Simulation summary

HSE06 gives BrEu₃O₄ [Cmcm] a theoretical lowest direct bandgap of 3.00 eV.
r2SCAN gives ScY₃ [Imm2] a ħω_p of 2.65 eV, an rms Fermi velocity ⟨v_F²⟩^(1/2) of 3.12 ×10⁵ m/s, a bulk resistivity × electron mean free path of 22.8 ×10⁻¹⁶ Ω m², a minimum plasma frequency of 2.34 eV, a highest plasma frequency ωp in any direction of 3.03 eV and a ρλ along the most favorable axis of 18.1 ×10⁻¹⁶ Ω m².